{"formula": "Mg8CdIr7F48", "sg": "R-3", "xc": "r2SCAN", "remark": "the magnetic order is undecided", "largest atomic moment [μB]": 0.64, "magnetisation [T]": 0.13, "size of the spin polarisation at Fermi level [%]": 100, "lead of parallel spins over the best other order [meV per magnetic atom]": 0.0}